Computed values

compound & system & functional & remark & vertical ionization energy from occupied level 14 (counted from the HOMO, degenerate levels as one) [eV] & vertical ionization energy from occupied level 15 (counted from the HOMO, degenerate levels as one) [eV] & vertical ionization energy from occupied level 16 (counted from the HOMO, degenerate levels as one) [eV] & vertical ionization energy from occupied level 17 (counted from the HOMO, degenerate levels as one) [eV] & vertical ionization energy from occupied level 18 (counted from the HOMO, degenerate levels as one) [eV] \\
\hline
gaseous SnMe3(NC4H8) & name: trimethyl(pyrrolidino)tin & G0W0@ωB97X-D3(BJ)//ωB97X-D3(BJ) & not checked against measurements & 21.9 & 22.4 & 22.9 & 23.5 & 27.4 \\
gaseous Ga(OEt)3 & name: triethoxogallium & G0W0@ωB97X-D3(BJ)//ωB97X-D3(BJ) & not checked against measurements & 23.8 & 23.9 & 26.4 & 26.6 & 30.5 \\